First-principles data

the reaction Ni(CH2CHCH2)(Cp)* → Ni(CH2CHCH)(Cp)* + H* on Ni/Si-terminated NiSi(111) precovered with 2.6 Si per nm², 1.16 nm² cell
functional: rev-vdW-DF2
ZPE correction to the forward barrier: -0.14 eV